Computed values

tetragonal indium tin fluoride (InSnF3) (No. 129), (001) facet, against: Si
functional: band alignment in G0W0 (on r2SCAN's bands)
ionization energy (G0W0): 7.22 eV
G0W0 electron affinity: 2.11 eV
CBO vs Si (G0W0, most stable face): 2.51 eV
VBO relative to Si (G_0W_0, lowest-energy facet, positive for a VBM below that of Si): 1.28 eV
lowest carrier injection barrier from silicon in single-shot GW: 1.28 eV

LiNbO3-type lithium tantalate, (11-20) facet
functional: band alignment in G0W0 (on r2SCAN's bands)
ionization energy (G0W0): 9.34 eV
EA (G0W0, most stable surface): 3.43 eV

PbSnF8 (Cmmm), (010) surface
functional: band alignment in G0W0 (on r2SCAN's bands)
ionization energy (G0W0): 13.34 eV
EA (G0W0, most stable surface): 7.38 eV

tetragonal beryllium tungstate (BeWO4) (No. 82), (100) facet, against: GaAs
functional: band alignment in G0W0 (on r2SCAN's bands)
ionization energy (G0W0): 10.69 eV
G0W0 electron affinity: 2.72 eV
G₀W₀ CBO vs. GaAs: 1.44 eV
G0W0 hole injection barrier from GaAs: 4.96 eV
limiting band-offset barrier for carriers from GaAs (G₀W₀): 1.44 eV

orthorhombic As1 Be4 Ga1 Te4 (No. 44), (010) facet
functional: band alignment in G0W0 (on r2SCAN's bands)
ionization energy (G0W0): 6.12 eV
EA (G0W0, most stable surface): 3.34 eV

GaTi4VO12 (Cmm2), (110) surface
functional: band alignment in G0W0 (on r2SCAN's bands)
ionization energy (G0W0): 8.40 eV
EA (G0W0, most stable surface): 6.06 eV

hexagonal As4 Cl1 Na1 O6 (No. 191), (0001) facet
functional: band alignment in G0W0 (on r2SCAN's bands)
ionization energy (G0W0): 7.53 eV
EA (G0W0, most stable surface): 1.96 eV

monoclinic Br2 O2 Tl1 Y1 (No. 11), (001) facet
functional: band alignment in G0W0 (on r2SCAN's bands)
ionization energy (G0W0): 8.78 eV
EA (G0W0, most stable surface): 5.60 eV

monoclinic Be3 Po2 Te2 Zn1 (No. 6), (100) facet
functional: band alignment in G0W0 (on r2SCAN's bands)
ionization energy (G0W0): 5.72 eV
EA (G0W0, most stable surface): 3.34 eV

YOF (R-3m), (0001) surface
functional: band alignment in G0W0 (on r2SCAN's bands)
ionization energy (G0W0): 8.38 eV
EA (G0W0, most stable surface): 0.99 eV

LiNbO3-type zinc metastannate, (11-20) facet
functional: band alignment in G0W0 (on r2SCAN's bands)
ionization energy (G0W0): 9.13 eV
EA (G0W0, most stable surface): 5.50 eV

trigonal lithium lead chloride (Li2PbCl6) (No. 162), (0001) facet
functional: band alignment in G0W0 (on r2SCAN's bands)
ionization energy (G0W0): 9.81 eV
EA (G0W0, most stable surface): 6.03 eV

Zn3BeS4 (R3m), (11-20) surface
functional: band alignment in G0W0 (on r2SCAN's bands)
ionization energy (G0W0): 7.22 eV

trigonal Bi1 O6 Pb1 Sb1 (No. 149), (0001) facet
functional: band alignment in G0W0 (on r2SCAN's bands)
ionization energy (G0W0): 6.43 eV
EA (G0W0, most stable surface): 3.58 eV

monoclinic platinum tin oxide (PtSnO4) (No. 14), (11-1) facet
functional: band alignment in G0W0 (on r2SCAN's bands)
ionization energy (G0W0): 7.84 eV
EA (G0W0, most stable surface): 5.23 eV

rhombohedral calcium lead bismuth oxide (Ca2PbBi2O9) (No. 148), (0001) facet
functional: G0W0@r2SCAN, with the vacuum from r2SCAN
ionization energy (G0W0): 8.63 eV
G0W0 electron affinity: 5.82 eV